interstitial O just below the surface of Mo/Si-terminated tetragonal MoSi₂(110), least strongly bound atom of the O adlayer (9.3 nm⁻², 5 per cell), lowest-energy site at a depth of up to 2.15 Å, other adatoms remaining on the surface by BEEF-vdW on rescaled rev-vdW-DF2 geometries (remark: the same calculation in rev-vdW-DF2 missed its lab check on pure metals; metastable, as a structure with a displaced host atom lies lower) → energy referenced to oxygen adsorbed on the surface 0.74 eV
interstitial O in the Rh(100) subsurface, weakest-bound of 3 O_ads per cell (5.2 nm⁻²) taken to its lowest-energy site with depth between 2.15 and 4.3 Å, the rest remaining O_ads by RPBE on rescaled rev-vdW-DF2 geometries (remark: the same calculation in rev-vdW-DF2 missed its lab check on pure metals; metastable, as a structure with another adatom moved lies lower) → energy referenced to oxygen adsorbed on the surface 3.29 eV
atomic oxygen incorporated interstitially just below the Si-terminated (10-12) facet of TaSi₂, weakest-bound of 10 O_ads per cell (9.8 nm⁻²) taken to its lowest-energy site with depth between 2.15 and 4.3 Å, the rest remaining O_ads by RPBE on rescaled rev-vdW-DF2 geometries (remark: the same calculation in rev-vdW-DF2 missed its lab check on pure metals; reference state: metastable, as a structure with one of the layer's atoms under the surface lies lower) → energy referenced to oxygen adsorbed on the surface 2.98 eV
subsurface O_i beneath Si/Ti-terminated TiSi(210), axes b < c < a, the most weakly bound atom of an adsorbed layer of 10.3 O atoms/nm² (10 per cell), with the others left on the surface, most stable site up to 2.15 Å deep by r2SCAN+rVV10 on rescaled rev-vdW-DF2 geometries (remark: the same calculation in rev-vdW-DF2 missed its lab check on pure metals) → energy referenced to oxygen adsorbed on the surface -0.29 eV